Simulation summary

PBEsol predicts that ordered MgS0.8Te0.2 [I4/m] has a formation energy per atom of -1.30 eV/atom. PBEsol predicts that Ta5Mo3 [P4/mmm] has a formation energy per atom of -0.16 eV/atom.